| compound | space group | method | remark | bulk modulus B0 [GPa] |
|---|---|---|---|---|
| CsLiMgS2 | I-4m2 | DFT-PBEsol | - | 28 |
| Ni2Ag5 | C2/m | DFT-PBEsol | - | 139 |
| BiTeH | P-1 | rVV10 | - | 19 |
| Rb4HFBr2 | P2/m | DFT-PBEsol | - | 15 |
| Hf2Sn | Cmmm | PET-OMat-S (machine-learned potential) | - | 107 |
| Au2GaAlO4 | Pnnm | DFT-PBEsol | - | 183 |
| Ca2Co3Ag | R-3m | MACE-MPA-0 (machine-learned potential) | - | 74 |
| La2Se3 | R-3c | DFT-PBEsol | - | 51 |
| LaAu2Zn2B | P4/mmm | MACE-MPA-0 (machine-learned potential) | - | 95 |
| SrPdP | P-6m2 | DFT-HSE06 | - | 80 |
| MgY2Al | Fm-3m | PET-OMAD-S (machine-learned potential) | - | 51 |
| CdZn5Se3Te3 | P3m1 | DFT-PBEsol | - | 53 |
| TaGeSb | P4/nmm | DFT-PBEsol | - | 141 |
| In4GaAsP4 | R3m | PET-OMat-S (machine-learned potential) | - | 58 |
| HfSc3Ir2 | Fmm2 | DFT-HSE06 | - | 123 |
| ordered AlP0.4Sb0.6 | Imm2 | DFT-PBEsol | - | 64 |
| Sn3S2Se4 | P3m1 | rVV10 | - | 35 |
| TaNb2Au6 | R-3m | DFT (LDA) | - | 225 |
| HfTa2V3C6 | P4mm | PET-MAD-S 1.6 (machine-learned potential) | - | 245 |
| InGa3Al2P4As2 | Cm | DFT-PBEsol | - | 76 |
| Hf3ZrNb2N6 | P-6m2 | DFT-PBEsol | - | 294 |
| Co2SiGe2 | P-3m1 | SevenNet-l3i5 (machine-learned potential) | - | 141 |
| Mg2HgZnTe2S2 | Fmm2 | MACE-MPA-0 (machine-learned potential) | - | 40 |
| Zr2Ta2Cu | I4/mmm | PET-OMAD-S (machine-learned potential) | - | 128 |
| Na2CdSTe | P3m1 | MACE-MPA-0 (machine-learned potential) | - | 24 |
| MgPt2In | P4/mmm | PET-OMat-S (machine-learned potential) | - | 134 |
| NiB | Pnma | DFT-r2SCAN | - | 273 |
| SrHfIrAl | F-43m | BEEF-vdW | - | 107 |
| Mg2Sc2Cu3Zn | P-4m2 | DFT-PBEsol | - | 85 |
| AlV3O6 | R3 | DFT-PBEsol | not the ground state | 39 |
| MgAgI3 | R-3 | PET-MAD-S 1.6 (machine-learned potential) | - | 14 |
| Ba3CuN2O | P4/mmm | SevenNet-0 (machine-learned potential) | - | 55 |